Simulation summary

Si0.5Ge0.5(100), with OH on each dimer's Si and H on its Ge, on alternate sides of the row versus amorphous Si3N4 with 4.3 NH2 and 4.3 NH per nm², initial uptake of MoF6 with no inhibitor, P_prec = 10 Pa by transition-state theory on rev-vdW-DF2//r²SCAN+rVV10 (no better than guessing on published processes) (remark: this method missed its lab check on sticking probabilities; first steps on ideal surfaces, not a film's selectivity; one patch of a glass that a learned potential made; the slab has a lower form; this approach missed its lab check on selectivity) -> log₁₀ of the hydroxylated SiGe-to-Si₃N₄ uptake rate ratio at 250 °C 0.5, log₁₀ of the hydroxylated SiGe-to-Si₃N₄ uptake rate ratio at 400 °C 0.6, log₁₀ of the hydroxylated SiGe-to-Si₃N₄ uptake rate ratio at 550 °C 0.7